Computed values

## Al2Se3 in R3, As substituting for Se (site 2 of 4), 1 in 24
r²SCAN results
unit-cell parameter a: 6.691 Å
unit-cell edge length c: 19.35 Å
average distance from the impurity site to the 4 nearest atoms: 2.477 Å
ΔV_atom/V_atom: 0.020 %

## beta-thallium metal
PBEsol results
unit-cell parameter a: 3.856 Å
mass density: 11.83 g/cm³
mean nearest-neighbor separation: 3.340 Å
mean interatomic distance between thallium and its 8 nearest neighbouring atoms: 3.340 Å
observed: a = 3.882 Å (β, bcc, phase stable above 230 C), density = 11.54 g/cm³ (β)

## Pt4Ni4Ge3Si5 in #6, Fe incorporated on the Ni sublattice (next to 4 Pt and 6 Si), sublattice concentration 1/8
PBEsol results
unit-cell parameter a: 5.360 Å
b-axis lattice constant: 3.497 Å
unit-cell edge length c: 11.81 Å
average distance from the impurity site to the 10 nearest atoms: 2.544 Å
ΔV_atom/V_atom: -0.314 %

## CuBi2LaSe5 in #156, Cl incorporated on the Se sublattice (site 5 of 5), sublattice concentration 1/20
PBE+D3(BJ) results
unit-cell parameter a: 4.235 Å
unit-cell edge length c: 15.65 Å
average distance from the impurity site to the 3 nearest atoms: 2.873 Å
ΔV_atom/V_atom: 0.601 %

## fluorite-type platinum dialuminide in #225
PBE results
unit-cell parameter a: 5.953 Å
observed: a = 5.921 Å (CaF2 type)

## GaAlSb2 in P3m1
PBEsol results
unit-cell parameter a: 4.340 Å
unit-cell edge length c: 21.23 Å

## Sc5AlN6 in #10
r²SCAN results
unit-cell parameter a: 5.450 Å
b-axis lattice constant: 3.140 Å
unit-cell edge length c: 7.689 Å

## K6BiSbS8 in #8
PBE results
unit-cell parameter a: 11.57 Å
b-axis lattice constant: 10.93 Å
unit-cell edge length c: 7.859 Å
β angle of the conventional unit cell: 90.14 °